DFT results

According to GGA-PBE, the (0 0 1) surface plane of Ni-Bi compound Ni3Bi4 (C2/m) (film thickness 11.1 Å) has a density of states within about 0.2 eV of the Fermi level of 0.573 states/eV per atom.
At the PBE+D3(BJ) level, an atomically thin sheet of 1T-TiTe2 (P-3m1) (1 layer thick) shows a density of states within about 0.2 eV of the Fermi level of 0.496 states/eV per atom.
According to r2SCAN meta-GGA, the (0001) surface plane of indium carbide InC (P63/mmc) (film thickness 12.5 Å) has a density of states within about 0.2 eV of the Fermi level of 0.339 states/eV per atom.
At the LDA (VWN) level, an atomically thin sheet of vanadium sulfide VS2 (P-3m1) (2L) shows a density of states within about 0.2 eV of the Fermi level of 0.689 states/eV per atom.
At the GGA-PBE level, an atomically thin sheet of niobium tungsten sulfide NbWS4 (Pm) (1 layer thick) shows a density of states within about 0.2 eV of the Fermi level of 0.356 states/eV per atom.
At the DFT-LDA level, a (001)-oriented film of nickel hydride NiH (thickness ≈ 9 Å, Li substituted for the outermost Ni) shows a density of states within about 0.2 eV of the Fermi level of 0.309 states/eV per atom.
At the GGA-PBE level, rock-salt CdSe (remark: doubtful) shows a density of states within about 0.2 eV of the Fermi level of 0.172 states/eV per atom.
At the GGA-PBEsol level, a (11-20)-oriented film of yttrium boride YB2 (thickness ≈ 12 Å, Hf substituted for the outermost Y) shows a density of states within about 0.2 eV of the Fermi level of 0.454 states/eV per atom.
According to r2SCAN meta-GGA, Nb2V2CN3 (Imm2) has a density of states within about 0.2 eV of the Fermi level of 0.496 states/eV per atom.
At the PBE+D3(BJ) level, the tin copper oxide SnCuO2 (P4mm) shows a density of states within about 0.2 eV of the Fermi level of 0.434 states/eV per atom and a mean Fermi velocity of 3.304 10⁵ m/s.
According to GGA-PBE, the (11-20) surface plane of Co-Cu compound CoCu (P-6m2) (film thickness 7.4 Å) has a density of states within about 0.2 eV of the Fermi level of 1.019 states/eV per atom and a largest spin moment on one atom of 1.795 μB.
At the DFT-LDA level, the (1 1 0) surface plane of B2 CoFe (Pm-3m) (film thickness 15.8 Å) shows a density of states within about 0.2 eV of the Fermi level of 0.755 states/eV per atom, a spin polarisation near the Fermi level of -53.92 % and a largest spin moment on one atom of 2.811 μB.
According to GGA-PBE, VMoNi4 (C2/m) has a density of states within about 0.2 eV of the Fermi level of 0.781 states/eV per atom.
At the r2SCAN meta-GGA level, the (0 0 1) surface plane of palladium selenide PdSe2 (Pa-3) (film thickness 9.5 Å) (remark: doubtful) shows a density of states within about 0.2 eV of the Fermi level of 0.379 states/eV per atom.
At the GGA-PBEsol level, a (001)-oriented film of Zr-Ag compound Zr2Ag (approximately 12 Å thick) shows a density of states within about 0.2 eV of the Fermi level of 1.359 states/eV per atom.
According to GGA-PBE, a (001)-oriented film of titanium silicide TiSi2 (thickness ≈ 11 Å, Hf substituted for the outermost Ti) has a density of states within about 0.2 eV of the Fermi level of 0.462 states/eV per atom.
At the GGA-PBE level, the (0 0 1) surface plane of Ta2NbGe3Si3 (C2) (film thickness 13.4 Å) shows a density of states within about 0.2 eV of the Fermi level of 0.653 states/eV per atom.
According to r2SCAN meta-GGA, the (0 1 0) surface plane of Pd-Au-Sn compound PdAuSn8 (C222) (film thickness 11.5 Å) has a density of states within about 0.2 eV of the Fermi level of 0.405 states/eV per atom.
According to GGA-PBE, the vanadium tantalum oxide VTaO4 (Cmmm) has a density of states within about 0.2 eV of the Fermi level of 0.511 states/eV per atom, a spin polarisation near the Fermi level of 95.90 % and a largest spin moment on one atom of 1.718 μB.
At the GGA-PBEsol level, the tantalum oxide TaO2 (I41/amd) shows a density of states within about 0.2 eV of the Fermi level of 0.225 states/eV per atom.
At the r2SCAN meta-GGA level, the (001) surface of Ti2VC3 (Immm) (4.5 Å film) shows a density of states within about 0.2 eV of the Fermi level of 0.517 states/eV per atom.
At the DFT-LDA level, the (11-20) surface of ZrMoN2 (P-6m2) (8.8 Å film) shows a density of states within about 0.2 eV of the Fermi level of 0.484 states/eV per atom.
At the GGA-PBE level, the (110) surface of L10 NiFe (P4/mmm) (5.3 Å film) shows a density of states within about 0.2 eV of the Fermi level of 1.059 states/eV per atom and a largest spin moment on one atom of 2.975 μB.
At the rSCAN level, a (001) film of K (about 8 Å thick, with Pb for the outermost K) (remark: doubtful) shows a density of states within about 0.2 eV of the Fermi level of 1.203 states/eV per atom.
At the r2SCAN meta-GGA level, the (10-10) surface plane of Zr3C2N (P-31m) (film thickness 9.7 Å) shows a density of states within about 0.2 eV of the Fermi level of 0.378 states/eV per atom.
At the GGA-PBEsol level, a (100)-oriented film of Y-Ag compound Y3Ag2 (approximately 8 Å thick) shows a density of states within about 0.2 eV of the Fermi level of 1.328 states/eV per atom.
At the GGA-PBE level, the (010) surface of PdNiSi2 (Pmc21) (11.7 Å film) shows a density of states within about 0.2 eV of the Fermi level of 0.454 states/eV per atom.
At the optB88-vdW level, PtPdGe2 (Pmc21) shows a density of states within about 0.2 eV of the Fermi level of 0.246 states/eV per atom.
At the GGA-PBEsol level, the (1 0 0) surface plane of W-Mo compound W5Mo2 (Fmmm) (film thickness 6.3 Å) (remark: doubtful: the cells may differ in a second way, such as a distortion that only some of them made, so their differences needn't come from the stated change) shows a density of states within about 0.2 eV of the Fermi level of 0.805 states/eV per atom.
At the r2SCAN meta-GGA level, the (11-20) surface plane of zirconium titanium nitride ZrTiN2 (R-3m) (film thickness 4.7 Å) (remark: doubtful) shows a density of states within about 0.2 eV of the Fermi level of 0.523 states/eV per atom.
At the DFT-LDA level, an atomically thin sheet of titanium sulfide TiS2 (P-3m1) (3L) (remark: doubtful) shows a density of states within about 0.2 eV of the Fermi level of 0.174 states/eV per atom.
According to GGA-PBE, the (001) surface of ε-Ag3Sn (Pmmn) (10.5 Å film) has a density of states within about 0.2 eV of the Fermi level of 0.304 states/eV per atom.